Sc2RuIr in P4/mmm was studied in LDA (VWN) (remark: doubtful: it includes the strain energy of another functional's geometry), where its energy of mixing ΔE$_{mix}$ (reference states: ScIr and ScRu, both in space group Pm-3m) equals -41.10 meV atom⁻¹.